{"compound": "Cu2FeCrO4", "space_group": "P2/m", "method": "r2SCAN+U", "remark": "the magnetic order is undecided", "net spin moment [Bohr magnetons per atom]": 0.25}
{"compound": "V3ZnN", "space_group": "Cmcm", "method": "DFT (r2SCAN)", "cell volume per atom [Å^3/atom]": 11.8}